First-principles data

With DFT (PBE), we obtain for orthorhombic yttrium nickel silicide (YNiSi) [No. 62] an enthalpy of formation of -0.83 eV/atom. With r2SCAN meta-GGA, we obtain for orthorhombic W2SiB [No. 63] an enthalpy of formation of -0.31 eV/atom. Calculations on cubic calcium tin selenide (Ca2SnSe4) [No. 227] with r2SCAN meta-GGA yield an enthalpy of formation of -1.40 eV/atom. With r2SCAN meta-GGA, we obtain for tetragonal Sc-Ni-Ga compound Sc2NiGa8 [No. 123] an enthalpy of formation of -0.49 eV/atom. Calculations on cubic Tm-Cu-Ag compound TmCu4Ag [No. 216] with r2SCAN meta-GGA yield an enthalpy of formation of -0.25 eV/atom. With r2SCAN+rVV10, we obtain for tetragonal zinc tin sulfide (Zn2SnS4) [No. 121] an enthalpy of formation of -0.73 eV/atom. With r2SCAN+rVV10, we obtain for cubic Ra-Pd-Ag compound Ra2PdAg [No. 225] an enthalpy of formation of -0.25 eV/atom. With r2SCAN meta-GGA, we obtain for Mg2Au [Pnma] an enthalpy of formation of -0.52 eV/atom.